Calculated properties

compound, case, theory, remark, solute contribution to the specific grain boundary resistance [fΩ m²], resistance-area product [fΩ m²], mean electron reflection probability [%], Landauer–Büttiker conductance per unit area [×10¹⁵ S/m²]
fcc Rh Σ9 (114)[1-10] symmetrical tilt grain boundary containing Si, "on Rh sites, solute coverage 3.26 atoms/nm²", r2SCAN + Landauer transport, this method missed its lab check on pure metals' clean boundaries; may not be converged, 0.051, 0.460, 52.2, 1.133
Mo substituting for Al at the Σ5 (310)[001] symmetric tilt grain boundary in θ-CuAl2, solute concentration per unit boundary area: 2.2 nm⁻², PBEsol + Landauer transport, the same calculation in r2SCAN missed its lab check on pure metals' clean boundaries; may include another fault beside the boundary; may not be converged, 0.498, 0.945, 47.5, 0.5022